First-principles data

We ran r²SCAN+rVV10 on the reaction O-H* + SnMe4 → O-SnMe3* + CH4 (first ligand exchange) on (101) surface of α-cristobalite SiO2 with 4.9 Q³ silanols per nm² (1.63 nm² cell) (remark: charges from the smooth valence density) and found that its q_Bader(reacting H) at the TS is 0.38 e, its q_Bader(reacting Sn) at the TS is 1.65 e and its q_Bader(reacting C) at the TS is -0.42 e.
We ran r²SCAN+rVV10 on initially bare Ag(111), after adsorbing 3.5 H per nm² (0.86 nm² cell) and found that its average Bader charge, before surface modification, on surface Ag atoms that receive 1 added H is -0.02 e, its mean QTAIM (Bader) atomic charge of surface Ag in the modified surface, 1 added H attached is 0.06 e, its initial mean bond distance to back-bonded Ag neighbors, intact bonds, for surface Ag that takes up 1 added H is 2.881 Å and its mean Ag–Ag back-bond length after modification, intact back bonds of surface Ag bonded to 1 added H is 2.892 Å.